amorphous In-Ga oxide (In:Ga = 1:5), Ga atom (bonded to 4 O; 2.77 Å from the defect) at interstitial H (charge +1; as a hydroxyl; nearest metals Ga at 2.5 Å, Ga at 2.5 Å, Ga at 2.7 Å, Ga at 2.8 Å and Ga at 3.1 Å) by LAK on r2SCAN geometries (remark: such values missed their lab check; a learned potential made the glass) => quadrupole coupling C_Q of ⁷¹Ga -14.3 MHz
amorphous In-Ga-Zn oxide (In:Ga:Zn = 2:2:1), Ga atom (bonded to 4 O at 1.79 to 1.88 Å), defect-free, quenched sample 3 by HSE06 on r2SCAN geometries (remark: such values missed their lab check; a learned potential made the glass) => quadrupole coupling C_Q of ⁷¹Ga -25.5 MHz
low-density a-InGaZnO4 model with ρ = 5.53 g·cm⁻³, Ga atom (bonded to 4 O; 3.67 Å from the defect) at an O vacancy holding one H (charge +1; as H on metal; the missing O was bonded to 3 In and 1 Zn; nearest metals In at 1.8 Å, In at 2.5 Å, In at 2.8 Å, In at 2.9 Å and Zn at 3.0 Å) by HSE06 on r2SCAN geometries (remark: such values missed their lab check; a learned potential made the glass) => quadrupole coupling C_Q of ⁷¹Ga -14.9 MHz
amorphous InGaZnO_x (In/Ga/Zn molar ratio 1/3/6), Ga atom (bonded to 4 O; 3.12 Å from the defect) at an O vacancy holding one H (charge +1; as H on metal; the missing O was bonded to 2 Ga and 1 Zn; nearest metals Ga at 1.8 Å, Zn at 2.3 Å, Ga at 2.3 Å, Zn at 3.1 Å and Ga at 3.1 Å) by r2SCAN meta-GGA (remark: such values missed their lab check; a learned potential made the glass) => quadrupole coupling C_Q of ⁷¹Ga -13.4 MHz, field-gradient asymmetry η 0.56
amorphous InGaZnO_x (In/Ga/Zn molar ratio 2/1/1), Ga atom (bonded to 5 O; 3.01 Å from the defect) at interstitial H (charge -1; as H on metal; nearest metals Ga at 1.8 Å, In at 2.1 Å, Zn at 2.6 Å, Zn at 2.7 Å and In at 3.0 Å) by LAK on r2SCAN geometries (remark: such values missed their lab check; a learned potential made the glass; usually not the lowest form at this charge) => quadrupole coupling C_Q of ⁷¹Ga 15.4 MHz
amorphous oxide of In and Ga in the atomic ratio 1:1, Ga atom (bonded to 4 O at 1.81 to 1.93 Å), defect-free, quenched sample 3 by r2SCAN meta-GGA (remark: such values missed their lab check; a learned potential made the glass) => quadrupole coupling C_Q of ⁷¹Ga -18.2 MHz, field-gradient asymmetry η 0.66
amorphous Ga-Zn oxide (Ga:Zn = 5:1), Ga atom (bonded to 5 O; 3.17 Å from the defect) at an O vacancy holding one H (charge -1; as H on metal; the missing O was bonded to 3 Ga; nearest metals Ga at 1.5 Å, Ga at 1.7 Å, Ga at 2.1 Å, Ga at 3.2 Å and Ga at 3.4 Å) by LAK on r2SCAN geometries (remark: such values missed their lab check; a learned potential made the glass; metals trap two of the electrons, and in HSE06 such forms are almost never as stable as charge +1) => quadrupole coupling C_Q of ⁷¹Ga 19.7 MHz
amorphous oxide of In and Ga in the atomic ratio 1:2, Ga atom (bonded to 4 O; to 6 O without the defect; 2.32 Å from the defect) at an O vacancy (charge 0; the missing O was bonded to 4 Ga; nearest metals Ga at 1.8 Å, Ga at 2.1 Å, Ga at 2.3 Å, Ga at 2.3 Å and Ga at 3.2 Å) by LAK on r2SCAN geometries (remark: such values missed their lab check; a learned potential made the glass) => quadrupole coupling C_Q of ⁷¹Ga 28.0 MHz